Calculated properties

Compound & Case & Method & Remark & Quadrupole coupling C_Q of ¹¹⁵In [MHz] & Field-gradient asymmetry η \\
\hline
amorphous phase of InGaZnO₄ (270 K/ps quench) & In atom (neighbours O at 2.16, 2.20, 2.21, 2.28 and 2.47 Å; H at 1.73 Å; nearest metal Zn at 2.81 Å; 1.73 Å from the defect) at an O vacancy holding two H (charge 0; as two H on metals; the missing O was bonded to 1 In, 1 Ga and 2 Zn; nearest metals Ga at 1.9 Å, Zn at 2.1 Å, Zn at 3.1 Å, In at 3.3 Å and In at 3.4 Å) & HSE06 on r²SCAN geometries & such values missed their lab check, which had only other elements; a learned potential made the glass; includes a lasting rearrangement of the glass & -412 & 0.75 \\